Computed values

Pr3 Sn5(113) surface in Cmcm / r2SCAN / surface energy per unit area 0.7 J/m^2
double perovskite Bi2NiMnO6(001) surface in P21/c / r2SCAN (remark: may be polar) / surface energy per unit area 1.1 J/m^2
Fe1 Li2 O12 Sc1 Si4(11-1) surface in C2 / r2SCAN+U / surface energy per unit area 1.2 J/m^2
Ag4CdIn in F-43m, (311) surface / r2SCAN (remark: perhaps lowered by a distortion) / surface energy per unit area 0.7 J/m^2
Fe3 In1 Si2(21-30) surface in P6/mmm / r2SCAN / surface energy per unit area 1.7 J/m^2
Nd2 Ni1 O4(112) surface in P42/ncm / r2SCAN / surface energy per unit area 1.1 J/m^2
Cu2 O1 Ti3(110) surface in P4132 / r2SCAN / surface energy per unit area 2.0 J/m^2
Al1 Cs1 O2(110) surface in Fd-3m / r2SCAN / surface energy per unit area 1.1 J/m^2
K5 Na3 Nb3 O24 Ta5(10-1) surface in P1 / r2SCAN / surface energy per unit area 1.2 J/m^2
La4MgTi3O12 in P-1, (1-12) surface / r2SCAN / surface energy per unit area 1.2 J/m^2
Bi1 Mg1 O3(100) surface in P21/c / r2SCAN (remark: perhaps lowered by a distortion) / surface energy per unit area 0.7 J/m^2
Mo4 Ru1(10-10) surface in R-3m / r2SCAN / surface energy per unit area 2.9 J/m^2
Ag2 Cd1 Pb1 S1 Te3(11-1) surface in Cm / r2SCAN+rVV10 (remark: perhaps lowered by a distortion) / surface energy per unit area 0.4 J/m^2
N4 Sc3 Zr2(0001) surface in R-3m / r2SCAN / surface energy per unit area 1.5 J/m^2
In2 S1 Te1(10-13) surface in P3m1 / r2SCAN+rVV10 (remark: perhaps lowered by a distortion) / surface energy per unit area 0.2 J/m^2
Cd4 O3 Se1(110) surface in I-42m / r2SCAN / surface energy per unit area 0.7 J/m^2